We ran HISS on N_O near the a-SiO2/a-InGaZnO4 interface (5.5 Å from interface 1 in a-SiO2, coordinated by 2 Si) (remark: one site in one model; a metastable level in HSE06; includes a wider rearrangement of the stack; not converged with the cell's size; an unsure charge correction; the same calculation in HSE06 missed its lab check) and found that its thermodynamic charge-state transition energy (+5/+4) measured from the valence band top of amorphous InGaZnO4 is 0.70 eV and its thermodynamic charge-state transition energy (+4/+3) measured from the valence band top of amorphous InGaZnO4 is 0.59 eV.